Computed values

At the DFT-r2SCAN level, Cr3Se2S2 (C2/m) shows a shortest Cr–S bond length of 2.47 angstrom and a shortest Cr–Se bond length of 2.48 angstrom.
According to DFT-r2SCAN, ZnPdRhMn (No. 216) has a shortest Mn–Pd bond length of 2.63 angstrom and a shortest Rh–Zn bond length of 2.63 angstrom.
At the DFT-r2SCAN level, Pt4Co3Fe (No. 51) shows a shortest Co–Pt bond length of 2.60 angstrom and a shortest Fe–Pt bond length of 2.65 angstrom.
According to r²SCAN+U, Rb2LiPuCl6 (Fm-3m) has a shortest Li–Cl bond length of 2.55 angstrom, a shortest Pu–Cl bond length of 2.70 angstrom and a shortest Rb–Cl bond length of 3.71 angstrom.
According to r²SCAN+rVV10, fluorosulphonic acid (No. 19) has a shortest H–O bond length of 1.01 angstrom, a shortest S–O bond length of 1.42 angstrom and a shortest S–F bond length of 1.56 angstrom.
According to DFT-r2SCAN, GaMn6ZrGe5 (No. 187) has a shortest Mn–Ge bond length of 2.51 angstrom, a shortest Mn–Ga bond length of 2.53 angstrom, a shortest Ge–Ge distance of 2.64 angstrom and a shortest Zr–Ge bond length of 2.76 angstrom.
According to DFT-r2SCAN, Zn2MnSe3 (Cc) has a shortest Zn–Se bond length of 2.45 angstrom and a shortest Mn–Se bond length of 2.52 angstrom.
According to DFT-r2SCAN, InRhRuTi (No. 216) has a shortest Ru–In bond length of 2.71 angstrom, a shortest Ti–Rh bond length of 2.71 angstrom and a shortest Ti–Ru bond length of 2.71 angstrom.
According to r²SCAN+rVV10, AgYbFr2Br6 (No. 225) has a shortest Yb–Br bond length of 2.75 angstrom, a shortest Ag–Br bond length of 2.80 angstrom and a shortest Fr–Br bond length of 3.93 angstrom.
According to DFT-r2SCAN, platinum (No. 225) has a shortest Pt–Pt distance of 2.79 angstrom.
At the DFT-r2SCAN level, Mo4ZrMgK2O16 (No. 12) shows a shortest Mo–O bond length of 1.71 angstrom, a shortest Mg–O bond length of 2.06 angstrom, a shortest Zr–O bond length of 2.06 angstrom and a shortest K–O bond length of 2.77 angstrom.
At the r²SCAN+U level, CrAg3I2F6 (No. 12) shows a shortest Cr–F bond length of 1.86 angstrom, a shortest Ag–F bond length of 2.36 angstrom and a shortest Ag–I bond length of 2.69 angstrom.
According to DFT-r2SCAN, CuPd3As (No. 11) has a shortest Pd–As bond length of 2.42 angstrom and a shortest Cu–As bond length of 2.45 angstrom.
According to r²SCAN+U, Ca2CrTaO6 (I4/m) has a shortest Cr–O bond length of 1.96 angstrom, a shortest Ta–O bond length of 1.97 angstrom and a shortest Ca–O bond length of 2.44 angstrom.
According to r²SCAN+rVV10, C18H38FeN14Ni (P-1) has a shortest N–H bond length of 1.02 angstrom, a shortest C–H bond length of 1.09 angstrom, a shortest C–N bond length of 1.17 angstrom, a shortest Fe–C bond length of 1.88 angstrom and a shortest Ni–N bond length of 2.09 angstrom.
At the r²SCAN+rVV10 level, C15H15F2N3O4S (No. 2) shows a shortest H–N bond length of 1.02 angstrom, a shortest C–H bond length of 1.08 angstrom, a shortest C–O bond length of 1.23 angstrom, a shortest O–N bond length of 1.23 angstrom, a shortest C–F bond length of 1.35 angstrom and a shortest C–N bond length of 1.37 angstrom.
According to r²SCAN+rVV10, CoPr4Br5 (No. 12) has a shortest Pr–Co bond length of 2.76 angstrom and a shortest Pr–Br bond length of 3.01 angstrom.
According to r²SCAN+rVV10, C8H18ClLiN2O4 (No. 43) has a shortest N–H bond length of 1.05 angstrom, a shortest C–H bond length of 1.09 angstrom, a shortest C–O bond length of 1.25 angstrom, a shortest Li–O bond length of 1.88 angstrom and a shortest H–Cl bond length of 2.50 angstrom.
At the DFT-r2SCAN level, TiNbSn (Cmcm) shows a shortest Nb–Sn bond length of 2.89 angstrom and a shortest Ti–Sn bond length of 2.90 angstrom.
At the r²SCAN+rVV10 level, Cr2Rb5S6 (No. 15) shows a shortest Cr–S bond length of 2.18 angstrom and a shortest Rb–S bond length of 3.18 angstrom.
According to DFT-r2SCAN, Pt2Ti3Si3 (No. 63) has a shortest Si–Si distance of 2.28 angstrom, a shortest Pt–Si bond length of 2.37 angstrom and a shortest Ti–Si bond length of 2.61 angstrom.
According to DFT-r2SCAN, GaSr5 (No. 123) has a shortest Sr–Ga bond length of 3.39 angstrom and a shortest Sr–Sr distance of 3.74 angstrom.
According to r²SCAN+rVV10, Th2AsI2 (P-3m1) has a shortest Th–As bond length of 2.91 angstrom and a shortest Th–I bond length of 3.28 angstrom.
At the r²SCAN+rVV10 level, Ba3PAt2 (C2/m) shows a shortest Ba–P bond length of 3.18 angstrom and a shortest Ba–At bond length of 3.51 angstrom.